SiP2O7 in P63/m | DFT-r2SCAN | elongation of the crystal's equilibrium form 1.43 | flatness of the minimum-surface-energy crystal shape 1 | Wulff area ratio A$_{hkl}$/A$_{total}$ for the dominant form 26 % | weighted surface energy γ̄ (Wulff shape) 1.12 J/m2 | nanoparticle formation energy (size 5 nm) -2.396 eV atom⁻¹ | equilibrium crystal shape (ECS) sphericity Ψ 0.928
RaAg$_{2}$S$_{2}$ in I4$_{1}$/amd | DFT-HSE06 | computed lowest direct bandgap 3.15 eV
Y$_{2}$GeS in I4$_{1}$/amd | DFT-r2SCAN | formation energy from the elements -1.73 eV atom⁻¹
Sr2Ca2NF5 in Immm | DFT-HSE06 | computed band gap 3.29 eV
BaSbSe$_{2}$F in P$\bar{1}$ | DFT-HSE06 | computed lowest direct bandgap 2.11 eV | computed band gap with SOC 1.79 eV
TiBi in P4/nmm | r2SCAN+rVV10 | atomic volume 24.2 A^3/atom
Ca$_{3}$Pt$_{2}$Al in Fd$\bar{3}$m | DFT-r2SCAN | net magnetization 0.08 Bohr magnetons per atom
YRh$_{3}$(11$\bar{2}$4) slab in P6$_{3}$/mmc | r2SCAN+rVV10 | surface energy γ 2.27 J/m2
NbSe$_{2}$Br$_{2}$ in P$\bar{1}$ | DFT-HSE06 | computed band gap 1.85 eV
PbLa$_{7}$Y$_{24}$O$_{48}$ in R$\bar{3}$ | DFT-HSE06 | atomic volume 15.6 A^3/atom
TiSn$_{4}$O$_{10}$ in P$\bar{4}$2$_{1}$m | DFT-HSE06 | formation energy from the elements -1.97 eV atom⁻¹
CuAlSeS(20$\bar{1}$) slab in Cc | DFT-r2SCAN | surface energy γ 0.55 J/m2
YCo$_{3}$(110) slab in Cmcm | DFT-r2SCAN | electron work function 3.18 eV
Cr3Si-type V$_{3}$As | DFT-PBEsol | formation energy from the elements -0.52 eV atom⁻¹
Hf$_{15}$CuGe$_{16}$ in Cm | DFT-PBEsol | atomic volume 17.8 A^3/atom
ordered In$_{1.75}$Ga$_{0.25}$O$_{3}$(21$\bar{1}$) slab in C2/c | DFT-r2SCAN | ionisation energy 6.49 eV
ordered Hg$_{0.25}$Cd$_{0.75}$Se in P$\bar{4}$3m | r2SCAN+rVV10 | D$_{calc}$ 6.21 g/cm³ | E$_{compound}$ − E$_{competing}$ phases 9 meV per atom | cohesive energy per atom 2.54 eV atom⁻¹
Fe$_{2}$Ni$_{3}$ in C2/m | DFT-r2SCAN | shear modulus G 74 GPa | E 197 GPa
Ba2Nb2O7 in C2/m, neutral O vacancy | DFT-r2SCAN | vacancy-induced Δμ$_{tot}$ 0.00 μB
Na5Ag3S4 in Pccm | DD-r2SCANH with spin-orbit coupling | bandgap difference (lowest direct − fundamental, DD-r2SCANH) 0.43 eV
MgGa$_{2}$SiN$_{4}$(010) slab in Pmn2$_{1}$ | DFT-PBEsol | surface energy γ 1.79 J/m2
GdTa$_{3}$O$_{9}$(001) slab in Pnma | DFT-r2SCAN | surface energy γ 1.14 J/m2
ScHf$_{2}$Sn in Cmcm | DFT-r2SCAN | shear modulus G 52 GPa | E 130 GPa
Ca$_{7}$PbNb$_{16}$O$_{32}$ in Cm | r2SCANh | atomic volume 12.6 A^3/atom
Ta5MnRu6 in Immm | DFT-r2SCAN | atomic volume 15.4 A^3/atom
ScIn$_{28}$Ga$_{3}$O$_{48}$ in P$\bar{1}$ | DFT-r2SCAN | shear modulus G 67 GPa | E 178 GPa
Ga$_{2}$Si$_{2}$O$_{7}$ in C2/c | r2SCAN+rVV10 | net magnetization 0.00 Bohr magnetons per atom
GaHf$_{6}$N$_{3}$ in P2$_{1}$/m | DFT-r2SCAN | atomic volume 15.3 A^3/atom
Ba$_{2}$Ag$_{2}$Te$_{3}$ in C2/m | the study of doping limits (r2SCAN, against HSE06's band edges) | n-type dopability limit below the conduction-band minimum (CBM) 0.94 eV | p-type doping limit above the VBM 0.18 eV | lower of the n-type and p-type doping limits 0.18 eV
Ruddlesden-Popper Sr$_{3}$Fe$_{2}$O$_{6}$ | r2SCAN+rVV10 | D$_{calc}$ 5.24 g/cm³ | E$_{compound}$ − E$_{competing}$ phases -25 meV per atom | cohesive energy per atom 5.56 eV atom⁻¹
Na2Te2O7 in Imma | r2SCAN+rVV10 | formation energy from the elements -1.44 eV atom⁻¹
CrB-type HfAl in Cmcm, (011) surface | DFT-r2SCAN | surface energy γ 2.04 J/m2